Calculations on phosphorus substituting for sulfur (PS) (site 2 of 2) in ordered In0.875Ga0.125Se0.75S0.25 in No. 6 (site fraction 1/4) with rVV10 yield an energy of substitution of 1.80 eV.
With PBEsol, we obtain for Al substituting for Zn in Pd7ZnSb2As2 in C2/m (1 in 4) an energy of substitution of -1.38 eV.
With r²SCAN+D3(BJ), we obtain for indium substituting for zinc (InZn) (site 4 of 5) in ordered Mg0.375Zn0.625S0.625Se0.375 in No. 6 (site fraction 1/10) (remark: doubtful: it includes the strain energy of another functional's geometry) an energy of substitution of 1.81 eV.
With BEEF-vdW, we obtain for BaRuZnP(1 0 0) surface in No. 129 (d_slab = 4.0 Å) a workfunction of 3.51 eV.
With HSE06, we obtain for Nb2MoNi in No. 123 a density of electronic states g(E) within roughly 0.4 eV on either side of the Fermi level of 0.675 states/eV per atom.
With HSE06, we obtain for PdCu5Zn6(0 1 0) surface in No. 65 (d_slab = 5.7 Å) (remark: doubtful: it includes the strain energy of another functional's geometry) a surface energy per unit area of 1.26 J m-2.
Calculations on the (001) surface of GeO2 in C2/m (6.0 Å film) with r²SCAN yield a surface energy per unit area of 0.69 J m-2.
Calculations on Mn2Bi3(0001) surface in No. 167 (d_slab = 8.7 Å) with HSE12 (remark: doubtful: it includes the strain energy of another functional's geometry) yield a surface energy per unit area of 0.70 J m-2.